First-principles data

Formula & Symmetry & Case & experiment & Method & Ionization potential [eV] \\
\hline
rhombohedral dibismuth tritelluride & - & (0001) face & Bi2Te3 (R-3m): ionisation energy 5.3 eV (photoemission threshold) & r2SCAN+D4 & 5.65 \\
Hf1 O6 Ti2 & Pbcn & (110) face & - & r2SCAN+rVV10 & 7.60 \\